First-principles data

We ran r2SCAN meta-GGA on ZrTa₅C₂ (#6) and found that its energy of formation is -0.49 eV/atom.
When SiSe (#138) is calculated with r2SCAN+rVV10, the energy of formation is -0.35 eV/atom.
When Li₃Nb₃Mo₄B₂₀ (#10) is calculated with r2SCAN meta-GGA, the energy of formation is -0.48 eV/atom.
We ran r2SCAN meta-GGA on Ru₆Si (#176) and found that its energy of formation is -0.05 eV/atom.